With HSE06 hybrid DFT, we obtain for α-INTi (space group Pmmn, No. 59) a computed least direct gap of 0.59 eV.
Experiment gives In0.5Ga0.5P (R3m) a band gap of 1.85 eV (CuPt-ordered, 298 K, ordered alloy, smallest gap observed). With HSE06 hybrid DFT, we obtain for CuPt-type In0.5Ga0.5P a computed least direct gap of 1.54 eV.
Calculations on CeO4Si (space group Cmcm, No. 63) with HSE06 hybrid DFT yield a computed least direct gap of 2.83 eV.
With HSE06 hybrid DFT, we obtain for CsH4In (space group R3m, No. 160) a computed least direct gap of 5.67 eV.